| compound | space group | system | theory | calculated energy gap [eV] |
|---|---|---|---|---|
| AlAs3Ga5P3 | #6 | (010) biaxial strain, ε = +3.6% | DFT-LDA | 0.21 |